With rVV10, we obtain for YSeI [Pmmn, orthorhombic] a lowest optical-branch frequency at the BZ center (negative for an imaginary mode) of 39.38 cm-1.

With MACE-MPA-0 (machine-learned potential), we obtain for Zr$_2$As [P4/nmm, tetragonal] a lowest optical-branch frequency at the BZ center (negative for an imaginary mode) of 102.8 cm-1.

Calculations on HfMoGe [Pnma, orthorhombic] (under biaxial strain of +3% in the (100) plane) with DFT-PBEsol yield a lowest optical-branch frequency at the BZ center (negative for an imaginary mode) of 75.19 cm-1.

Calculations on BaPt$_4$O$_8$ [R$\bar{3}$m, rhombohedral] with DFT-PBEsol yield a lowest optical-branch frequency at the BZ center (negative for an imaginary mode) of -103.8 cm-1.